First-principles data

| crystal | system | functional | remark | lower limit of log10 of the uptake rate on Mo(110) over that on SiO2 (150 °C) | lower limit of log10 of the uptake rate on Mo(110) over that on SiO2 (250 °C) | lower limit of log10 of the uptake rate on Mo(110) over that on SiO2 (350 °C) | upper limit of log10 of the uptake rate on Mo(110) over that on SiO2 (150 °C) | upper limit of log10 of the uptake rate on Mo(110) over that on SiO2 (250 °C) | upper limit of log10 of the uptake rate on Mo(110) over that on SiO2 (350 °C) |
|---|---|---|---|---|---|---|---|---|---|
| clean molybdenum (110) versus OH-terminated amorphous SiO2 (4.1 OH/nm²) | initial uptake of tris(tert-butoxy)(hydroxy)silane with no inhibitor, precursor supplied at 10 Pa | transition-state theory on rev-vdW-DF2//r2SCAN+rVV10 (no better than guessing on published processes) | this method missed its lab check on sticking probabilities; first steps on ideal surfaces, not a film's selectivity; one patch of a glass that a learned potential made; the limits are for a further step that takes 1 s or no time; the slab has a lower form; this approach missed its lab check on selectivity | 0.0 | 5.5 | 5.8 | 5.4 | 7.8 | 7.7 |